DFT results

Calculations on Al2B4N3P3 (C222) (+3% uniaxial strain along [100]) with r²SCAN yield a lowest optical phonon at the zone centre (negative if imaginary) of 179.2 cm⁻¹, a mean lattice thermal conductivity at 300 K of 25.64 W/(m K) and a mean lattice thermal conductivity at 300 K with a single isotope of each element of 25.84 W/(m K).
With GGA-PBEsol, we obtain for Ba3PbZr2O9 (P-3m1) (remark: without LO-TO splitting) a highest zone-center phonon frequency of 772 cm⁻¹.
Calculations on Zr3VCN (Imm2) (using the Ti3VCN cell parameters) with r²SCAN yield a lowest optical phonon at the zone centre (negative if imaginary) of 174.7 cm⁻¹.
Calculations on Ti3MoIn2 (P4/mmm) with GGA-PBEsol yield a density of states within about 0.2 eV of the Fermi level of 0.628 states/eV per atom, a shear modulus (Hill average) of 57.43 GPa, a Young's modulus (Hill average) of 149.6 GPa, an elastic constant C11 of 202.7 GPa, an elastic constant C12 of 99.96 GPa and an elastic constant C13 of 98.13 GPa.
With r²SCAN, we obtain for BaGa2Si2 (P-3m1) a formation energy of -0.27 eV per atom.
With HSE, we obtain for RuGa2 (Fddd) (at 1.5 GPa) a computed band gap of 0.57 eV. Measurements on RuGa2 (Fddd) at ambient pressure find a band gap of 0.42 eV.
Calculations on Ba2Y2O5 (C2/m) (ε_[100] = -1.5%, uniaxial) with GGA-PBEsol (remark: without LO-TO splitting) yield a highest zone-center phonon frequency of 509 cm⁻¹.
With PET-OMat-S (machine-learned potential), we obtain for Ti5WAu2 (P-4m2) a volume of 16.5 Å³ per atom.
Calculations on Mg2Al2Se5 (P-3m1) with PBEsol+D3(BJ) yield a lowest optical phonon at the zone centre (negative if imaginary) of 39.18 cm⁻¹.
With GGA-PBEsol, we obtain for SrNbO3 (R-3c) a refractive index at 193 nm of 1.645 and an extinction coefficient at 193 nm of 1.129.
With GGA-PBEsol, we obtain for ScRhIr2 (P4/mmm) a lowest optical phonon at the zone centre (negative if imaginary) of 124.3 cm⁻¹.
With MACE-MPA-0 (machine-learned potential), we obtain for VCr3S6 (R-3) (remark: not the ground state) a volume of 17.8 Å³ per atom.
Calculations on AuAg2Sn (C2/m) with GGA-PBEsol yield a volume of 18.2 Å³ per atom.
With HSE, we obtain for MgZr2Au3 (P4/mmm) (using the MgTi2Au3 cell parameters) a density of states within about 0.2 eV of the Fermi level of 0.511 states/eV per atom.
With HSE, we obtain for Ag2P2O7 (C2/m) a lowest optical phonon at the zone centre (negative if imaginary) of 18.37 cm⁻¹.
With SOGGA, we obtain for InGaSb2 (P-4m2) ([110]–[001] shear strain: +5.4%) a computed band gap of 0.00 eV. Experimentally, unstrained Ga0.5In0.5Sb (alloy, F-43m) has a band gap of 0.43 eV.